DFT results

amorphous Al2O3 between TaN(001) electrodes with 4.8 more O per nm², O vacancy (2.0 Å into the amorphous Al2O3 from the electrode's outer plane; nearest its centre are Al at 1.6 Å, Ta at 2.0 Å and O at 2.6 Å) in a stack / PBEsol on r2SCAN geometries (remark: atoms' shifts narrowly missed their lab check; one small model of the interface; the stack has a lower, rebuilt form; a lower structure may be missing) / defect-induced Ta 4f BE shift in the initial-state approximation (one atom, 3.5 Å from the defect center): -0.10 eV / defect-induced O 1s BE shift in the initial-state approximation (one atom, 3.6 Å from the defect center): -0.13 eV / change in Ta 4f binding energy on introducing the defect (initial-state model, single atom, lower in value of 2 kinds of site 3.6 Å from the defect centre): -0.02 eV / defect-induced ΔE_B(Ta 4f) (initial state, one atom 3.6 Å from the defect center, higher of 2 distinct values there): 0.30 eV / defect-induced O 1s BE shift in the initial-state approximation (one atom, 3.7 Å from the defect center): 0.00 eV